According to SevenNet-0 (machine-learned potential), a neutral vacant Se site (site 3 of 3) in Zn₆SSe₅ (No. 25) (24-atom simulation cell, with respect to the elemental phases) has an E_f of 3.62 eV.

According to DFT-LDA, substitutional In on the Pb site in RbPb₂Br₅ (No. 69) (site fraction 1/8) has a net spin magnetization integrated over the cell of 0.997 μB and a largest on-site spin moment of 0.404 μB.

At the r²SCAN+rVV10 level, a sheet of CaMnCl4 (P2/m) (2 layers) shows a ⟨dNN⟩ of 2.575 angstrom, a thickness excluding van der Waals radii of 8.687 angstrom and an average interlayer distance d of 5.829 angstrom.

According to DFT (PBEsol), a neutral Ta-on-Se antisite defect in Ta₃In₂Se₆ (No. 5) (33-atom supercell) has an electronic DOS in a window of about ±0.4 eV centered on the Fermi energy of 0.313 states/eV per atom.

At the DFT (PBEsol) level, ZrWMoN2 (Cc) shows a ΔHf of -0.80 eV atom⁻¹.

According to PET-OMat-S (machine-learned potential), a neutral S-on-Sn antisite in VSnS3Te (P3m1) (24-atom cell, from the pure elements) (remark: doubtful: it includes the strain energy of another functional's geometry) has an E_f of 2.71 eV.

According to DSH, F substituting for O (4-fold site) in M-type GdTaO4 (C2/c) (12.5% F) has a calculated max. energy gap near EF of 4.792 eV, a calculated energy separation between the highest filled and lowest empty states of 1.603 eV and a largest on-site spin moment of 6.977 μB.

At the PET-MAD-S 1.6 (machine-learned potential) level, the (100) facet of LaZrSi (No. 129) (10.6 Å thick layer) shows a γ_surf of 1.37 J m-2.

According to PBEsol+SOC, SrVCoP2 (I-4m2) has a magnetization M of 0.09 μB/atom.

According to r²SCAN+D3(BJ)-ATM, substitutional P on the Te site (next to 3 Re) in TaRe₃S₄Te₄ (No. 160) (site fraction 1/16) has an electronic DOS in a window of about ±0.4 eV centered on the Fermi energy of 0.379 states/eV per atom.

According to DFT (PBEsol), a neutral vacant Bi site in Mg₄Bi₃ (No. 220) (Bi-rich case, periodic cell with 28 atoms) has an E_f of 0.49 eV.

According to DFT (PBEsol), a neutral vacant Cd site in Mg₂CdTeO₆ (No. 146) (40-atom simulation cell, with respect to the elemental phases) has an E_f of 5.44 eV.

At the r2SCAN meta-GGA level, the (11-20) facet of In₂TeSe (No. 166) (4.2 Å thick layer) shows a calculated band-gap energy of 0.00 eV.

At the WC level, substitutional La on the Hf site (site 3 of 3) in Hf₃TiO₈ (No. 6) (site fraction 1/12) shows a calculated max. energy gap near EF of 2.150 eV and a calculated energy separation between the highest filled and lowest empty states of 0.409 eV.

According to HSE06 hybrid DFT, the (100) facet of TlHBr₂ (No. 140) (7.3 Å thick layer) (remark: doubtful: the reference from which the result counts may be unsound) has a γ_surf of 0.01 J m-2.

According to DFT (PBEsol), substitutional Cd on the Al site (9-fold site) in PdAl₅ (No. 140) (site fraction 1/40) has an electronic DOS in a window of about ±0.4 eV centered on the Fermi energy of 0.289 states/eV per atom.

At the HSE06 hybrid DFT level, ZrTi₂TaGe₂ (No. 99) shows an electronic DOS in a window of about ±0.4 eV centered on the Fermi energy of 0.534 states/eV per atom.

At the TASK level, Ni6Ga8Al (R-3) shows an electronic DOS in a window of about ±0.4 eV centered on the Fermi energy of 0.250 states/eV per atom.

According to HSE06 hybrid DFT, a (110) slab of Zr₅NO₂ (slab thickness of about 10 Å, surface indexed in the ordered cell) has an electronic DOS in a window of about ±0.2 eV centered on the Fermi energy of 0.452 states/eV per atom.

At the DFT-LDA level, the (11-20) surface of CaYSeS (R3m) (4.0 Å film) (remark: doubtful: it includes the strain energy of another functional's geometry) shows a γ_surf of 1.07 J m-2.

According to r2SCAN meta-GGA, substitutional Sb on the Si site in HP-clinoenstatite magnesium metasilicate (12.5% Sb-doped) has a net spin magnetization integrated over the cell of 1 μB and a largest on-site spin moment of 0.220 μB.

At the r2SCAN meta-GGA level, the (11-20) facet of Mg₂CuAl (No. 194) (10.9 Å thick layer) shows an electronic DOS in a window of about ±0.2 eV centered on the Fermi energy of 0.315 states/eV per atom.

At the rev-vdW-DF2 level, ZrV2Mn (Immm) shows an electronic DOS in a window of about ±0.4 eV centered on the Fermi energy of 1.093 states/eV per atom.

At the HSE06 hybrid DFT level, a neutral Hg-on-Cd antisite defect (site 2 of 5) in Cd₅HgS₃Se₃ (No. 8) (36-atom simulation cell, with respect to the elemental phases) shows an E_f of 1.05 eV.

According to HISS, the (001) facet of germanium(IV) oxide (GeO₂) (No. 12) (6.0 Å thick layer) (remark: doubtful: it includes the strain energy of another functional's geometry) has a γ_surf of 0.66 J m-2.

At the r2SCAN meta-GGA level, substitutional As on the P site (site 2 of 3) in InAl₄N₂P₃ (No. 160) (16.7% As-doped) shows a lattice parameter a of 3.662 angstrom, a lattice parameter c of 45.09 angstrom and a lattice volume change on a per-atom basis of 1.203 %.

According to PET-OMat-S (machine-learned potential), Ca2Mg3Pd (R-3m) has a K0 of 41 GPa.

At the r2SCAN meta-GGA level, a (001) slab of TiRh (around 8 angstroms thick, outermost rhodium swapped out for gold) (remark: doubtful) shows a work function of 4.45 eV.

At the WC level, the (001) facet of C54 titanium digermanide (8.7 Å thick layer) shows an electronic DOS in a window of about ±0.2 eV centered on the Fermi energy of 0.935 states/eV per atom.

According to r2SCAN meta-GGA, a neutral Hg-on-Te antisite in Cd2Hg2S3Te (Pm) (32-atom cell, from the pure elements) has an E_f of 1.16 eV.

According to DFT (PBEsol), MgHgPb₂P₄ (No. 82) has a volume of 26.4 Å^3/atom.

According to MACE-MPA-0 (machine-learned potential), RhNiCu₄ (No. 123) has a ΔHf of 0.05 eV atom⁻¹.